Relaxed structures from a DFT study of these cases:
- a Si vacancy with added 3 H near the interface of pseudomorphic Si0.75Ge0.25 on Si(001)
- a Si vacancy near the interface of pseudomorphic Si0.75Ge0.25 on Si(001)

They can include metastable forms and reference structures, such as a clean host or a free molecule. Learned potentials proposed many of the starting structures, and made any amorphous part.

A periodic cell (Ge30H3Si209, charge +1), relaxed in r2SCAN:
242
Lattice="12.174 0 0 0 12.174 0 0 0 32.9198" pbc="T T T"
Si 7.924 0.587 0.682
Si 11.572 1.843 0.685
Si 3.046 3.019 0.704
Si 6.688 4.273 0.685
Ge 10.35 5.462 0.709
Si 1.837 6.671 0.699
Si 5.477 7.912 0.699
Ge 9.129 9.122 0.705
Ge 0.636 10.297 0.681
Si 4.278 11.552 0.706
Si 6.114 6.095 2.049
Ge 0.024 0.013 2.075
Si 3.671 1.2 2.07
Ge 7.319 2.429 2.077
Si 10.976 3.619 2.098
Si 2.415 4.837 2.052
Si 9.758 7.297 2.11
Si 1.237 8.466 2.094
Si 4.865 9.725 2.077
Si 8.484 10.964 2.079
Si 0.613 4.259 3.447
Ge 4.257 5.479 3.429
Si 7.92 6.693 3.428
Si 3.046 9.115 3.449
Si 6.681 10.336 3.448
Si 1.876 0.591 3.453
Si 5.479 1.78 3.452
Si 9.172 3.011 3.469
Si 11.59 7.881 3.462
Ge 10.321 11.554 3.484
Ge 1.226 2.415 4.848
Ge 8.543 4.861 4.842
Si 0.011 6.062 4.838
Si 3.618 7.302 4.827
Si 7.307 8.502 4.778
Si 10.988 9.695 4.816
Si 2.472 10.947 4.808
Si 6.099 12.155 4.828
Si 9.736 1.223 4.884
Ge 4.878 3.608 4.865
Si 7.896 0.621 6.209
Si 11.559 1.803 6.248
Si 6.718 4.23 6.246
Si 10.395 5.447 6.235
Si 1.828 6.662 6.207
Ge 5.49 7.863 6.185
Ge 9.148 9.067 6.184
Ge 0.632 10.353 6.216
Si 4.266 11.585 6.179
Si 3.04 3.026 6.268
Si 0.011 0.01 7.635
Si 3.655 1.185 7.593
Si 7.317 2.416 7.606
Si 10.988 3.628 7.607
Si 2.429 4.857 7.605
Si 6.091 6.034 7.602
Si 9.74 7.239 7.595
Si 1.209 8.47 7.571
Ge 4.898 9.757 7.59
Ge 8.562 10.957 7.601
Si 5.473 1.807 8.937
Si 7.922 6.622 8.937
Si 1.843 0.612 8.983
Si 9.164 3.002 8.952
Si 0.623 4.25 8.993
Si 4.272 5.41 8.952
Ge 11.558 7.901 8.996
Ge 3.011 9.142 8.979
Si 6.72 10.353 8.985
Si 10.387 11.567 9.017
Si 4.848 3.585 10.324
Si 8.539 4.814 10.291
Ge 6.135 0.01 10.377
Si 9.741 1.205 10.359
Si 1.257 2.436 10.355
Si 0.024 6.061 10.375
Ge 3.637 7.205 10.397
Ge 7.38 8.476 10.362
Si 10.968 9.756 10.399
Si 2.385 10.963 10.379
Si 6.713 4.184 11.591
Si 5.429 8.095 11.614
Ge 11.591 1.794 11.743
Ge 10.32 5.505 11.733
Ge 4.232 11.572 11.749
Si 7.954 0.653 11.787
Si 3.048 3.035 11.751
Si 1.79 6.658 11.804
Si 9.165 9.177 11.79
Si 0.61 10.338 11.773
H 6.302 5.442 12.269
Si 7.303 2.487 13.122
Si 9.753 7.358 13.142
Si 1.255 8.527 13.127
Si 3.612 1.23 13.161
Ge 10.933 3.651 13.172
Si 2.393 4.831 13.152
Ge 4.9 9.701 13.249
Si 8.54 10.994 13.152
Si 0.013 12.137 13.163
H 5.179 5.951 13.702
H 6.865 6.532 13.727
Si 1.821 0.579 14.525
Ge 5.468 1.854 14.524
Si 9.073 3.092 14.534
Si 0.604 4.248 14.529
Ge 11.586 7.962 14.524
Si 10.358 11.572 14.524
Si 4.107 5.479 14.606
Si 8.022 6.806 14.607
Si 3.008 9.109 14.574
Si 6.765 10.385 14.572
Si 6.085 0.006 15.927
Ge 9.711 1.241 15.909
Ge 1.223 2.424 15.925
Si 4.862 3.693 15.932
Si 8.511 4.907 15.915
Ge 0.016 6.077 15.939
Si 10.951 9.787 15.932
Si 2.431 10.957 15.913
Si 3.618 7.318 15.964
Si 7.34 8.578 15.964
Si 7.882 0.614 17.31
Si 11.55 1.841 17.318
Si 3.067 3.062 17.308
Si 6.69 4.298 17.279
Si 10.322 5.48 17.304
Si 1.832 6.72 17.349
Si 5.484 7.931 17.278
Si 9.151 9.171 17.321
Si 0.606 10.371 17.288
Si 4.254 11.569 17.276
Si 7.295 2.461 18.644
Si 4.867 9.75 18.646
Si 12.17 0.013 18.661
Si 3.658 1.223 18.65
Si 10.948 3.666 18.668
Si 2.44 4.877 18.674
Si 6.086 6.111 18.653
Si 9.741 7.32 18.658
Si 1.204 8.551 18.671
Si 8.522 10.982 18.678
Si 1.828 0.622 20.012
Si 5.479 1.839 20.012
Si 9.12 3.053 20.017
Si 0.606 4.272 20.021
Si 4.267 5.492 20.022
Si 7.912 6.713 20.015
Si 11.56 7.927 20.026
Si 3.043 9.148 20.015
Si 6.69 10.356 20.017
Si 10.35 11.582 20.029
Si 6.088 0.012 21.373
Si 9.737 1.232 21.382
Si 1.217 2.444 21.376
Si 4.872 3.662 21.377
Si 8.519 4.882 21.374
Si 0.001 6.099 21.38
Si 3.651 7.319 21.375
Si 7.301 8.533 21.379
Si 10.95 9.751 21.384
Si 2.436 10.972 21.376
Si 7.913 0.613 22.736
Si 11.566 1.836 22.737
Si 3.044 3.053 22.733
Si 6.697 4.267 22.736
Si 10.347 5.485 22.733
Si 1.828 6.705 22.736
Si 5.477 7.921 22.736
Si 9.126 9.138 22.74
Si 0.609 10.357 22.734
Si 4.262 11.577 22.734
Si 0 0.007 24.095
Si 3.652 1.226 24.093
Si 7.306 2.439 24.094
Si 10.958 3.661 24.096
Si 2.436 4.877 24.093
Si 6.087 6.093 24.094
Si 9.739 7.309 24.094
Si 1.218 8.53 24.094
Si 4.87 9.748 24.092
Si 8.521 10.963 24.099
Si 1.827 0.615 25.452
Si 5.48 1.829 25.451
Si 9.133 3.044 25.453
Si 0.611 4.267 25.453
Si 4.263 5.48 25.451
Si 7.915 6.696 25.453
Si 11.567 7.916 25.452
Si 3.046 9.136 25.451
Si 6.695 10.35 25.454
Si 10.35 11.569 25.455
Si 6.086 0.001 26.812
Si 9.742 1.22 26.816
Si 1.22 2.44 26.812
Si 4.872 3.653 26.81
Si 8.522 4.867 26.812
Si 0.002 6.09 26.814
Si 3.654 7.307 26.807
Si 7.308 8.521 26.81
Si 10.959 9.741 26.812
Si 2.437 10.961 26.81
Si 7.913 0.606 28.17
Si 11.571 1.827 28.173
Si 3.049 3.043 28.17
Si 6.697 4.255 28.171
Si 10.349 5.472 28.169
Si 1.832 6.697 28.168
Si 5.482 7.907 28.164
Si 9.134 9.129 28.17
Si 0.615 10.347 28.168
Si 4.262 11.565 28.172
Si 3.657 1.218 29.532
Si 7.303 2.428 29.532
Si 10.96 3.65 29.537
Si 2.442 4.87 29.526
Si 6.084 6.08 29.526
Si 9.738 7.296 29.524
Si 1.226 8.521 29.528
Si 4.877 9.732 29.521
Si 8.525 10.955 29.53
Si 0.009 12.172 29.527
Si 1.834 0.602 30.89
Si 5.481 1.819 30.899
Si 9.13 3.032 30.89
Si 0.622 4.257 30.887
Si 4.262 5.472 30.895
Si 7.908 6.688 30.881
Si 11.569 7.9 30.875
Si 3.06 9.118 30.885
Si 6.697 10.341 30.884
Si 10.357 11.566 30.882
Si 1.227 2.429 32.25
Si 8.501 4.857 32.235
Si 0.024 6.087 32.24
Si 7.282 8.506 32.237
Si 10.959 9.727 32.215
Si 2.48 10.952 32.234
Si 9.749 1.21 32.254
Si 4.864 3.645 32.26
Si 3.656 7.295 32.26
Si 6.094 12.162 32.253

A periodic cell (Ge30H3Si209, charge +2, net moment 1 μB), relaxed in r2SCAN:
242
Lattice="12.174 0 0 0 12.174 0 0 0 32.9198" pbc="T T T"
Si 7.914 0.581 0.683
Si 11.562 1.837 0.686
Si 3.038 3.014 0.706
Si 6.678 4.267 0.687
Ge 10.341 5.456 0.71
Si 1.827 6.665 0.7
Si 5.467 7.906 0.701
Ge 9.12 9.116 0.707
Ge 0.627 10.291 0.683
Si 4.269 11.546 0.707
Ge 0.011 0.009 2.078
Si 3.658 1.196 2.073
Ge 7.306 2.425 2.08
Si 10.964 3.615 2.1
Si 2.403 4.834 2.054
Si 6.101 6.091 2.051
Si 9.745 7.293 2.112
Si 1.224 8.462 2.095
Si 4.853 9.72 2.079
Si 8.471 10.96 2.081
Si 0.603 4.252 3.449
Ge 4.248 5.473 3.432
Si 7.911 6.687 3.431
Si 6.67 10.33 3.45
Si 1.867 0.584 3.455
Si 5.469 1.774 3.455
Si 9.162 3.005 3.471
Si 11.58 7.874 3.464
Si 3.037 9.109 3.451
Ge 10.311 11.547 3.486
Ge 1.213 2.41 4.85
Ge 8.531 4.856 4.845
Si 0 6.057 4.841
Si 3.606 7.297 4.83
Si 7.295 8.498 4.781
Si 10.975 9.69 4.819
Si 2.46 10.941 4.811
Si 6.087 12.15 4.831
Si 9.723 1.218 4.886
Ge 4.866 3.603 4.867
Si 7.886 0.615 6.211
Si 11.549 1.797 6.25
Si 6.708 4.223 6.248
Si 10.385 5.441 6.237
Si 1.818 6.657 6.21
Ge 5.48 7.857 6.187
Ge 9.138 9.061 6.187
Ge 0.622 10.346 6.219
Si 4.256 11.578 6.182
Si 3.029 3.02 6.27
Si 0 0.005 7.637
Si 3.644 1.18 7.595
Si 7.305 2.412 7.609
Si 10.976 3.623 7.61
Si 2.417 4.852 7.607
Si 6.079 6.03 7.604
Si 9.728 7.234 7.597
Si 1.198 8.465 7.575
Ge 4.886 9.752 7.593
Ge 8.55 10.953 7.604
Si 5.463 1.802 8.939
Si 7.912 6.616 8.94
Si 1.833 0.607 8.986
Si 9.153 2.998 8.955
Si 0.612 4.245 8.995
Si 4.262 5.404 8.954
Ge 11.548 7.896 8.999
Ge 3.002 9.137 8.984
Si 6.71 10.347 8.988
Si 10.378 11.562 9.02
Si 4.837 3.581 10.326
Si 8.528 4.81 10.294
Ge 6.123 0.007 10.379
Si 9.73 1.202 10.362
Si 1.246 2.432 10.358
Si 0.013 6.058 10.378
Ge 3.626 7.2 10.4
Ge 7.37 8.471 10.365
Si 10.957 9.752 10.402
Si 2.374 10.961 10.382
Si 6.702 4.182 11.594
Si 5.418 8.095 11.615
Ge 11.581 1.791 11.746
Ge 10.31 5.503 11.736
Si 7.945 0.65 11.789
Si 3.039 3.032 11.753
Si 1.779 6.655 11.806
Si 9.155 9.175 11.794
Si 0.601 10.335 11.776
Ge 4.223 11.569 11.752
H 6.291 5.44 12.272
Si 7.292 2.485 13.124
Si 9.743 7.356 13.145
Si 1.245 8.526 13.13
Si 3.602 1.228 13.163
Ge 10.922 3.65 13.174
Si 2.383 4.829 13.154
Si 8.53 10.993 13.155
Si 0.002 12.136 13.165
Ge 4.89 9.7 13.252
H 5.169 5.953 13.703
H 6.852 6.538 13.73
Si 1.813 0.578 14.528
Ge 5.459 1.852 14.527
Si 9.064 3.091 14.536
Si 0.595 4.247 14.531
Ge 11.577 7.961 14.527
Si 10.35 11.571 14.528
Si 4.098 5.48 14.608
Si 8.012 6.807 14.609
Si 2.999 9.108 14.577
Si 6.756 10.384 14.576
Si 6.075 0.007 15.93
Ge 9.701 1.242 15.911
Ge 1.212 2.425 15.927
Si 4.851 3.694 15.933
Si 8.499 4.908 15.916
Ge 0.006 6.077 15.941
Si 10.941 9.787 15.935
Si 2.422 10.958 15.915
Si 3.608 7.318 15.967
Si 7.331 8.58 15.968
Si 7.874 0.615 17.313
Si 11.541 1.841 17.321
Si 3.059 3.062 17.311
Si 6.682 4.298 17.282
Si 10.313 5.48 17.306
Si 5.476 7.932 17.281
Si 9.143 9.172 17.325
Si 0.598 10.372 17.291
Si 4.246 11.57 17.279
Si 1.823 6.72 17.351
Si 7.285 2.463 18.647
Si 4.857 9.752 18.649
Si 12.16 0.015 18.664
Si 3.649 1.225 18.653
Si 10.937 3.668 18.67
Si 2.43 4.878 18.677
Si 6.075 6.113 18.655
Si 9.731 7.322 18.661
Si 1.194 8.553 18.673
Si 8.512 10.984 18.681
Si 1.82 0.623 20.014
Si 5.471 1.84 20.015
Si 9.113 3.054 20.02
Si 0.597 4.273 20.024
Si 4.259 5.493 20.024
Si 7.904 6.713 20.017
Si 11.552 7.927 20.028
Si 3.036 9.148 20.018
Si 6.682 10.358 20.02
Si 10.342 11.583 20.032
Si 6.078 0.014 21.377
Si 9.727 1.235 21.385
Si 1.207 2.446 21.378
Si 4.861 3.664 21.379
Si 8.508 4.885 21.376
Si 12.165 6.101 21.382
Si 3.641 7.321 21.378
Si 7.291 8.535 21.381
Si 10.94 9.753 21.387
Si 2.426 10.974 21.378
Si 7.906 0.614 22.739
Si 11.559 1.836 22.74
Si 3.036 3.054 22.736
Si 6.69 4.268 22.738
Si 10.34 5.486 22.736
Si 1.82 6.705 22.738
Si 5.469 7.921 22.738
Si 9.118 9.138 22.742
Si 0.602 10.357 22.736
Si 4.255 11.578 22.736
Si 12.163 0.009 24.097
Si 3.642 1.228 24.096
Si 7.296 2.442 24.097
Si 10.947 3.662 24.098
Si 2.425 4.879 24.096
Si 6.076 6.094 24.096
Si 9.728 7.311 24.096
Si 1.207 8.532 24.096
Si 4.86 9.75 24.095
Si 8.51 10.965 24.101
Si 1.819 0.614 25.454
Si 5.472 1.828 25.453
Si 9.126 3.043 25.455
Si 0.604 4.266 25.455
Si 4.255 5.479 25.454
Si 7.908 6.695 25.454
Si 11.559 7.915 25.454
Si 3.038 9.135 25.452
Si 6.688 10.349 25.456
Si 10.342 11.568 25.457
Si 6.075 0.002 26.814
Si 9.731 1.22 26.818
Si 1.209 2.44 26.815
Si 4.861 3.654 26.812
Si 8.511 4.868 26.814
Si 12.164 6.091 26.815
Si 3.643 7.308 26.809
Si 7.297 8.522 26.812
Si 10.948 9.741 26.815
Si 2.426 10.962 26.812
Si 7.905 0.603 28.171
Si 11.562 1.824 28.174
Si 3.041 3.041 28.171
Si 6.689 4.252 28.173
Si 10.341 5.47 28.172
Si 1.823 6.694 28.169
Si 5.474 7.905 28.166
Si 9.125 9.126 28.172
Si 0.606 10.344 28.169
Si 4.254 11.562 28.173
Si 3.645 1.217 29.534
Si 7.292 2.427 29.534
Si 10.949 3.648 29.538
Si 2.43 4.869 29.528
Si 6.072 6.079 29.528
Si 9.726 7.296 29.527
Si 1.214 8.52 29.53
Si 4.865 9.731 29.523
Si 8.513 10.954 29.531
Si 12.172 12.171 29.529
Si 1.825 0.598 30.892
Si 5.472 1.815 30.9
Si 9.122 3.028 30.891
Si 0.613 4.252 30.889
Si 4.254 5.468 30.896
Si 7.9 6.684 30.883
Si 11.561 7.896 30.877
Si 3.051 9.113 30.886
Si 6.688 10.337 30.886
Si 10.348 11.561 30.883
Si 8.489 4.855 32.237
Si 0.012 6.084 32.242
Si 7.269 8.504 32.239
Si 10.947 9.725 32.218
Si 2.467 10.949 32.236
Si 9.737 1.207 32.256
Si 1.215 2.427 32.252
Si 4.852 3.642 32.261
Si 3.644 7.292 32.262
Si 6.082 12.159 32.255

A periodic cell (Ge30H3Si209, charge +3), relaxed in r2SCAN:
242
Lattice="12.174 0 0 0 12.174 0 0 0 32.9198" pbc="T T T"
Si 7.915 0.578 0.683
Si 11.564 1.834 0.685
Si 3.039 3.011 0.706
Si 6.68 4.264 0.687
Ge 10.343 5.453 0.709
Si 1.829 6.662 0.699
Si 5.468 7.903 0.701
Ge 9.121 9.113 0.706
Ge 0.629 10.288 0.682
Si 4.27 11.543 0.707
Ge 0.009 0.008 2.078
Si 3.657 1.194 2.073
Ge 7.305 2.424 2.08
Si 10.963 3.614 2.1
Si 2.402 4.833 2.055
Si 6.1 6.09 2.052
Si 9.744 7.291 2.112
Si 1.223 8.46 2.095
Si 4.851 9.719 2.079
Si 8.469 10.959 2.081
Si 0.605 4.249 3.449
Ge 4.25 5.469 3.432
Si 7.912 6.683 3.431
Si 6.671 10.326 3.449
Si 1.868 0.579 3.455
Si 5.47 1.77 3.454
Si 9.164 3.001 3.47
Si 11.582 7.869 3.464
Si 3.038 9.105 3.451
Ge 10.313 11.542 3.485
Ge 1.212 2.407 4.849
Ge 8.53 4.854 4.845
Si -0.001 6.055 4.842
Si 3.605 7.295 4.831
Si 7.294 8.496 4.782
Si 10.974 9.687 4.819
Si 2.458 10.938 4.811
Si 6.085 12.148 4.832
Si 9.722 1.215 4.886
Ge 4.865 3.601 4.868
Si 7.887 0.611 6.211
Si 11.55 1.793 6.249
Si 6.709 4.219 6.248
Si 10.387 5.437 6.237
Si 1.82 6.653 6.211
Ge 5.481 7.853 6.187
Ge 9.14 9.058 6.187
Ge 0.624 10.341 6.22
Si 4.257 11.574 6.183
Si 3.03 3.015 6.27
Si -0.001 0.002 7.636
Si 3.643 1.177 7.595
Si 7.305 2.409 7.609
Si 10.975 3.621 7.61
Si 2.416 4.848 7.607
Si 6.078 6.027 7.604
Si 9.727 7.232 7.598
Si 1.198 8.463 7.576
Ge 4.885 9.749 7.593
Ge 8.55 10.951 7.605
Si 5.464 1.799 8.939
Si 7.913 6.613 8.94
Si 1.835 0.604 8.986
Si 9.154 2.995 8.955
Si 0.613 4.242 8.995
Si 4.263 5.4 8.954
Ge 11.549 7.893 8.999
Ge 3.005 9.134 8.986
Si 6.712 10.343 8.988
Si 10.38 11.559 9.02
Si 4.837 3.578 10.325
Si 8.527 4.809 10.295
Ge 6.123 0.005 10.378
Si 9.729 1.201 10.362
Si 1.245 2.43 10.357
Si 0.012 6.056 10.378
Ge 3.625 7.196 10.4
Ge 7.371 8.469 10.365
Si 10.956 9.751 10.402
Si 2.374 10.959 10.383
Si 6.702 4.182 11.594
Si 5.418 8.096 11.614
Ge 11.582 1.79 11.746
Ge 10.31 5.502 11.736
Si 7.946 0.648 11.789
Si 3.04 3.03 11.752
Si 1.78 6.653 11.806
Si 9.157 9.174 11.795
Si 0.602 10.334 11.776
Ge 4.225 11.568 11.753
H 6.289 5.439 12.272
Si 7.291 2.485 13.123
Si 9.742 7.357 13.146
Si 1.246 8.526 13.131
Si 3.601 1.229 13.163
Ge 10.921 3.651 13.174
Si 2.383 4.829 13.153
Si 8.529 10.993 13.155
Si 0.002 12.136 13.166
Ge 4.89 9.7 13.254
H 5.17 5.955 13.702
H 6.849 6.545 13.73
Si 1.815 0.578 14.529
Ge 5.461 1.853 14.527
Si 9.064 3.092 14.536
Si 0.597 4.247 14.53
Ge 11.578 7.961 14.527
Si 10.351 11.571 14.529
Si 4.099 5.481 14.607
Si 8.011 6.809 14.609
Si 3 9.108 14.579
Si 6.758 10.385 14.577
Si 6.074 0.009 15.931
Ge 9.7 1.244 15.911
Ge 1.211 2.426 15.927
Si 4.85 3.696 15.932
Si 8.498 4.911 15.916
Ge 0.005 6.079 15.941
Si 10.941 9.789 15.936
Si 2.422 10.96 15.916
Si 3.609 7.32 15.968
Si 7.332 8.582 15.97
Si 7.875 0.617 17.314
Si 11.542 1.843 17.321
Si 3.06 3.064 17.311
Si 6.682 4.3 17.282
Si 10.313 5.482 17.305
Si 5.477 7.934 17.281
Si 9.145 9.174 17.326
Si 0.6 10.373 17.291
Si 4.248 11.572 17.28
Si 1.825 6.721 17.351
Si 7.283 2.467 18.647
Si 12.159 0.018 18.664
Si 3.648 1.228 18.653
Si 10.935 3.672 18.67
Si 2.428 4.881 18.677
Si 6.074 6.116 18.655
Si 9.73 7.325 18.662
Si 1.193 8.556 18.673
Si 4.857 9.755 18.65
Si 8.512 10.987 18.682
Si 1.822 0.626 20.015
Si 5.473 1.842 20.016
Si 9.114 3.057 20.02
Si 0.598 4.275 20.024
Si 4.26 5.495 20.024
Si 7.905 6.715 20.017
Si 11.553 7.929 20.028
Si 3.037 9.15 20.018
Si 6.683 10.36 20.021
Si 10.343 11.586 20.033
Si 6.077 0.018 21.377
Si 9.726 1.239 21.385
Si 1.205 2.45 21.379
Si 4.86 3.668 21.38
Si 8.507 4.888 21.377
Si 12.164 6.104 21.382
Si 3.639 7.324 21.378
Si 7.289 8.538 21.381
Si 10.94 9.757 21.387
Si 2.425 10.977 21.378
Si 7.907 0.616 22.74
Si 11.56 1.838 22.74
Si 3.037 3.056 22.736
Si 6.691 4.27 22.738
Si 10.341 5.487 22.736
Si 1.821 6.707 22.738
Si 5.47 7.923 22.738
Si 9.12 9.14 22.742
Si 0.603 10.359 22.736
Si 4.256 11.579 22.736
Si 12.162 0.012 24.097
Si 3.64 1.232 24.096
Si 7.294 2.445 24.097
Si 10.946 3.666 24.098
Si 2.423 4.883 24.096
Si 6.075 6.098 24.096
Si 9.727 7.314 24.097
Si 1.206 8.535 24.096
Si 4.858 9.753 24.095
Si 8.509 10.968 24.101
Si 1.82 0.615 25.454
Si 5.474 1.829 25.453
Si 9.127 3.044 25.455
Si 0.605 4.267 25.455
Si 4.257 5.481 25.453
Si 7.909 6.696 25.454
Si 11.56 7.916 25.454
Si 3.039 9.136 25.452
Si 6.689 10.35 25.456
Si 10.343 11.568 25.456
Si 6.073 0.005 26.814
Si 9.729 1.223 26.817
Si 1.207 2.443 26.814
Si 4.859 3.656 26.812
Si 8.509 4.871 26.814
Si 12.162 6.093 26.815
Si 3.641 7.311 26.809
Si 7.295 8.525 26.812
Si 10.946 9.744 26.814
Si 2.424 10.964 26.812
Si 7.906 0.603 28.171
Si 11.563 1.824 28.173
Si 3.042 3.04 28.171
Si 6.69 4.252 28.172
Si 10.343 5.47 28.171
Si 1.824 6.693 28.169
Si 5.475 7.905 28.165
Si 9.126 9.126 28.171
Si 0.607 10.344 28.169
Si 4.255 11.562 28.172
Si 12.17 -0.001 29.529
Si 3.643 1.218 29.534
Si 7.29 2.429 29.534
Si 10.947 3.65 29.538
Si 2.428 4.87 29.528
Si 6.07 6.081 29.528
Si 9.724 7.298 29.527
Si 1.212 8.522 29.529
Si 4.863 9.733 29.523
Si 8.511 10.956 29.531
Si 1.826 0.597 30.891
Si 5.473 1.814 30.899
Si 9.123 3.026 30.891
Si 0.614 4.25 30.887
Si 4.255 5.466 30.895
Si 7.901 6.683 30.882
Si 11.563 7.894 30.876
Si 3.051 9.111 30.885
Si 6.69 10.336 30.885
Si 10.348 11.56 30.882
Si 8.487 4.855 32.237
Si 0.01 6.083 32.242
Si 7.267 8.504 32.239
Si 10.944 9.725 32.218
Si 2.465 10.949 32.236
Si 9.735 1.207 32.256
Si 1.214 2.427 32.252
Si 4.85 3.642 32.261
Si 3.642 7.292 32.261
Si 6.08 12.16 32.255
